Simulation summary

Crystal	Space group	Method	Remark	Energy of mixing from Ge9Si and Ge9Sn in the R3m structure [meV/atom]
Ge<sub>18</sub>SnSi	Cm	PBE	doubtful: it includes the strain energy of another functional's geometry	0.583